First-principles data

Cl on O's site in AlTaO4 (space group Pbcn) (site 8d at 0.23 0.19 0.08) was studied in r²SCAN with HSE06 band edges (remark: further charges may be stable), where its PL FWHM (300 K, hole capture, initial charge 0) equals 0.65 eV. MnInGaS4 (space group R3m) was studied in r²SCAN+rVV10, where its area-normalized exfoliation energy equals 31.6 meV/Å^2, its E$_{exf}$ equals 56 meV per atom, its exfoliation energy for a more favorable stacking order equals 32.6 meV/Å^2, its Fermi-level DOS of the isolated layer equals 0.20 per eV per atom and its valence–conduction band overlap in the monolayer equals 0.34 eV. O in an interstitial position (O$_{\mathrm{i}}$) in zinc-blende Ge$_{0.5}$Si$_{0.5}$ (Δμ at the growth limit of lowest defect ΔH$_{f}$) was studied in r²SCAN with HSE06 band edges (remark: further charges may be stable), where its ΔE$_{f}$(q = 0) with the Fermi energy at the VBM equals 2.30 eV and its ΔE$_{f}$(q = -2) with the Fermi energy at the VBM equals 5.25 eV. The (001) surface of Co$_{2}$GdSi$_{2}$ (space group I4/mmm) (terminated by half a layer of Gd over Si) was studied in r2SCAN, where its surface energy σ equals 1.9 J/m^2.